hydrogenated amorphous silicon carbon nitride (SiCN:H) with 21 at.% H (model composition Si₄₆N₃₂C₂₆H₂₈), reaction Si-C + H2 → Si-H + H-C of one molecule with one Si-C bond, at one 1.96 Å bond picked as typical, with the attacked Si bonded to 3 N and 1 C, and the leaving C to 4 Si at angles of 111°, 122° and 127° to the bond, at the transition state by r2SCAN+rVV10 (remark: the glass is a bond-switching model; other bonds change too) => imaginary wavenumber ν̃‡ with the spectator glass atoms fixed 973 cm-1, distance of the departing carbon atom from the attacked silicon atom 2.33 Å, Si–H distance (attacked atom to the molecule's attacking atom) 1.67 Å, distance between the attacking H of the molecule and the transferred H 1.08 Å, r(leaving C···transferred H) 1.32 Å